With transition-state theory on rev-vdW-DF2//r2SCAN+rVV10, we obtain for the reaction Ru(EtCp)(NC4H4) → C11H12NRu* + H* (by C-H scission; Ru(EtCp)(NC4H4) = (ethylcyclopentadienyl)(pyrrolyl)ruthenium) at a full inhibitor layer of aniline (bound by aniline → C6H6N* + ½ H2; 1.9 per nm²) on clean Ru(0001) (cell footprint 1.57 nm², gas pressure set to 10 Pa) (remark: not checked against measurements; a spectator ligand has slipped on or left its metal; no path to this product was searched; the inhibitors move aside, over an unknown barrier; with estimated vibrations) a log10 of the reverse rate constant in s⁻¹ (250 °C) of 6.3.